[anisotropic Eliashberg theory in PBEsol, with spin-orbit coupling] Ta2Al4C5 in R-3m: anisotropic Eliashberg Tc with SOC = 3.7 K